First-principles data

Within r2SCAN meta-GGA, La2WReN6 (#148) is found to have a formation energy per atom of -1.04 eV per atom.

Within r2SCAN+rVV10, MgGeS2 (#166) is found to have a formation energy per atom of -0.88 eV per atom.

Hf2RuBi2 (#139) was studied in r2SCAN meta-GGA, where its formation energy per atom equals -0.36 eV per atom.

Y3Ni2Si2I (#194) was studied in r2SCAN meta-GGA, where its formation energy per atom equals -0.98 eV per atom.

Ti5N6 (#143) was studied in revTPSS, where its formation energy per atom equals -1.61 eV per atom.

Within r2SCAN meta-GGA, Ag2Hg2In (#164) is found to have a formation energy per atom of 0.04 eV per atom.

Pr8CoV3O16(AsO4)4 (I-4) was studied in r2SCAN meta-GGA, where its formation energy per atom equals -2.73 eV per atom.

Within r2SCAN+rVV10, CaAlGeN3 (#9) is found to have a formation energy per atom of -1.15 eV per atom.

KIrTe3 (#11) was studied in r2SCAN+rVV10, where its formation energy per atom equals -0.50 eV per atom.

Bi2In3S7 (Cmc21) was studied in r2SCAN+rVV10, where its formation energy per atom equals -0.52 eV per atom.

Lu2ZnSe4 (#166) was studied in r2SCAN meta-GGA, where its formation energy per atom equals -1.71 eV per atom.

Within r2SCAN meta-GGA, TmAgSe2 (#113) is found to have a formation energy per atom of -1.42 eV per atom.

Sc8Zr4ReCo2InSi2 (Immm) was studied in r2SCAN meta-GGA, where its formation energy per atom equals -0.40 eV per atom.

SrBeBiH (#166) was studied in r2SCAN meta-GGA, where its formation energy per atom equals -0.55 eV per atom.

Ca2Bi2O7 (#152) was studied in r2SCAN meta-GGA, where its formation energy per atom equals -1.86 eV per atom.

Within r2SCAN+U+rVV10, Tl16La16PdTi15O64 (#99) is found to have a formation energy per atom of -2.92 eV per atom.

Within r2SCAN+U+rVV10, FeO(NO3) (Pna21) is found to have a formation energy per atom of -0.76 eV per atom.

Zn2Ti5N4 (R-3m) (no spin) was studied in r2SCAN meta-GGA, where its formation energy per atom equals -1.47 eV per atom.

La2Pd8Si3As2 (Cmce) was studied in r2SCAN meta-GGA, where its formation energy per atom equals -0.85 eV per atom.

Within r2SCAN meta-GGA, CsCuMgTe2 (#67) is found to have a formation energy per atom of -0.89 eV per atom.

Within r2SCAN meta-GGA, Hf4Pb2C3 (R-3m) is found to have a formation energy per atom of -0.77 eV per atom.

Within r2SCAN+U, Co3AsO8 (#12) is found to have a formation energy per atom of -1.04 eV per atom.

Within r2SCAN meta-GGA, AgTaO3 (R-3c) is found to have a formation energy per atom of -2.23 eV per atom.

Within r2SCAN+rVV10, KNaF2 (P63/mmc) is found to have a formation energy per atom of -2.93 eV per atom.